Simulation summary

compound, symmetry, case, method, remark, result
a-In-Zn-O (cation ratio In:Zn = 5:1), -, "O atom (bonded to 3 In and 1 Zn at 2.02 to 2.20 Å), defect-free, quenched sample 5", r2SCAN, "such values missed their lab check; a learned potential made the glass; the sign means little, as η is near 1", nuclear quadrupole coupling constant C_Q of ¹⁷O -1.38 MHz; EFG asymmetry parameter η 0.94
the reaction MoCp2* + H* → Mo(Cp)* + CpH* on Mo(321), -, -, harmonic transition-state theory on rev-vdW-DF2, "this method missed its lab check on barriers; an adsorbate's ring lies on the surface, and has nearly left its metal; the saddle is only one stage's, and another may be higher; the barrier may be far too high, as the path may not begin at the reactant's lowest pose; DFT didn't follow the whole path; the saddle is mainly another motion than the bond's breaking", "log10 of the forward rate coefficient in s⁻¹ per surface site at 200 °C, for unit coverages of the reactants -2.4; log10 of the forward rate coefficient in s⁻¹ per surface site at 300 °C, for unit coverages of the reactants 0.2; log10 of the forward rate coefficient in s⁻¹ per surface site at 400 °C, for unit coverages of the reactants 2.1"
monoclinic ZrO2, P21/c, "Ga on Zr's site next to N on O's site, charge -1, spin 1/2, on the O site with 3 Zr at a mean 2.09 Å, about C1 symmetry, nucleus: Zr with 6 O at 2.04 to 2.27 Å and 1 N at 2.20 Å, 2.2 Å from the atom with the most spin", r2SCAN on HSE06 geometries, this charge is never the stable one; the isotropic part lacks core polarization; in a test radical the isotropic part was over 25% off the all-electron value, ⁹¹Zr anisotropic hyperfine coupling constant b (A∥ = a + 2b) -0.99 MHz
GaN(0001) with 75% OH and 25% H2O on the top-layer Ga sites, -, "F atom (in F6Mo; bonded to Mo; accepting an H bond from O; one of 4 alike) of reacted MoF6 (turned into F6MoO (with O from the slab, on Ga)), coverage 0.95 per nm²", PBEsol ΔSCF on r2SCAN+rVV10 geometries, "its lab check passed, but had no case like this; the slab has an unscreened polarization field; the surface is metastable, as it has a lower form; the slab's own field lowers the top's lines by roughly 0.2 eV against the substrate's; other products may be lower", "F 1s binding energy (referenced to the vacuum level of the adsorbate-free surface, calibrated to one measured line) 689.82 eV"